Simulation summary

- orthorhombic tantalum cobalt telluride (TaCoTe5) in Cmcm, #63, 2D sheet, layer number N = 1: DFT-HSE06 (remark: doubtful: it includes the strain energy of another functional's geometry) formation energy -0.3 eV/atom
- C14 Laves phase YbCd2: MACE-MPA-0 (machine-learned potential) formation energy -0.3 eV/atom
- orthorhombic Cd2 Hg1 Se2 Te1 in Imm2, #44: DFT-PBEsol formation energy -0.4 eV/atom
- monoclinic ordered Hg0.4Mg0.6S0.2Te0.6Se0.2 in Pm, #6: DFT-r2SCAN formation energy -0.8 eV/atom
- Ti4Ir3 in R-3: DFT (LDA) (remark: doubtful: it includes the strain energy of another functional's geometry) formation energy -0.8 eV/atom
- Zn4Sn4AsP5Sb2 in P1: SevenNet-0 (machine-learned potential) formation energy -0.2 eV/atom
- orthorhombic ordered Hf3Te0.5S0.5 in I222, #23: DFT-r2SCAN formation energy -0.6 eV/atom
- tetragonal ordered Sr0.5Ca0.5TiO3 in I-42m, #121: DFT-HSE06 formation energy -3.3 eV/atom
- orthorhombic Br1 Po1 Sc1 in Pmmn, #59: r2SCAN+D3(BJ) formation energy -1.6 eV/atom
- tetragonal magnesium molybdenum oxide (MgMoO4) in P4/nbm, #125: DFT-HSE06 formation energy -2.2 eV/atom; vs measured: MgMoO4 (C2/m): formation enthalpy -1400.8 kJ/mol, or -2.4197 eV/atom (298 K)
- Mn2Fe in C2/m: SevenNet-0 (machine-learned potential) formation energy 0.0 eV/atom
- Ti2CAs in R-3m: DFT (LDA) (remark: doubtful: it includes the strain energy of another functional's geometry) formation energy -0.9 eV/atom
- Ru3CuAl2 in P-3m1: DFT-r2SCAN formation energy -0.3 eV/atom
- CoSb2-type RhP2: DFT-HSE06 (remark: doubtful: it includes the strain energy of another functional's geometry) formation energy -0.9 eV/atom
- trigonal Al1 C1 N1 Nb1 in P3m1, #156: DFT-r2SCAN formation energy -0.6 eV/atom
- monoclinic sodium zirconium selenide (Na2ZrSe3) in C2/m, #12: DFT-r2SCAN (remark: doubtful: it includes the strain energy of another functional's geometry) formation energy -1.6 eV/atom
- orthorhombic Ru-Pd-Pt compound RuPd2Pt6 in Immm, #71: PET-OMat-S (machine-learned potential) formation energy 0.0 eV/atom
- monoclinic ordered Cd0.1Hg0.1Zn0.8Se0.6Te0.4 in C2, #5: DFT-PBEsol formation energy -0.5 eV/atom
- Pd5AgAu2 in Cmmm: PET-MAD-S 1.6 (machine-learned potential) formation energy -0.1 eV/atom
- monoclinic S4 Se2 Ti1 Zr2 in Cm, #8: r2SCAN+D3(BJ) formation energy -1.7 eV/atom
- Ba3Sr5Ca2Zn2 in Imm2: r2SCAN+SOC formation energy 0.0 eV/atom
- hexagonal Zr-Ag-Al compound ZrAgAl in P-62m, #189: DFT-r2SCAN formation energy -0.3 eV/atom
- cubic titanium gallium selenide (Ti6Ga2Se) in Fm-3m, #225: DFT-HSE06 formation energy -0.4 eV/atom
- cubic V-Mn-Al compound VMnAl2 in F-43m, #216: DFT-HSE06 (remark: doubtful: it includes the strain energy of another functional's geometry) formation energy 0.2 eV/atom
- monoclinic Bi1 Sb3 Te6 in Pm, #6, 2D sheet, layer number N = 1: r2SCAN+D3(BJ) formation energy -0.1 eV/atom
- tetragonal Ti-Ir-Cu compound Ti4IrCu in P4/mmm, #123: DFT-PBEsol formation energy -0.4 eV/atom
- NaLiH6Si4O12 in Cc: DFT-PBEsol formation energy -2.1 eV/atom
- monoclinic ordered HfTaTe1.5S0.5Se2 in Cm, #8: vdW-DF3-opt2 (remark: doubtful: it includes the strain energy of another functional's geometry) formation energy -0.9 eV/atom
- Sc6Si2C in Fm-3m: DFT-PBEsol formation energy -0.6 eV/atom
- monoclinic ordered Hg0.5Zn0.5S0.5Se0.5 in Pm, #6: r2SCAN+SOC (remark: doubtful: it includes the strain energy of another functional's geometry) formation energy -0.6 eV/atom
- orthorhombic hafnium niobium palladium silicide (Hf2NbPd15Si3) in Cmmm, #65: PET-OMAD-S (machine-learned potential) formation energy -0.8 eV/atom
- cubic Be3 Mg1 Po4 in P-43m, #215: DFT-HSE06 formation energy -0.3 eV/atom